First-principles data

TaFe₂Pt₈ in No. 12 by r2SCAN meta-GGA => nearest-neighbour bond length d(Fe–Pt) 2.61 Å, shortest Pt–Pt bond length 2.72 Å, nearest-neighbour bond length d(Ta–Pt) 2.75 Å